Calculated properties

Hf1 Nb2 Si8 V1 (space group Imm2, No. 44) | DFT-PBEsol | D(E) averaged from about 0.4 eV below to about 0.4 eV above E$_F$ 0.450 states/eV per atom
LaYO3 (space group R-3c) | DFT-r2SCAN | orientationally averaged effective hole mass (harmonic average) 0.988 m₀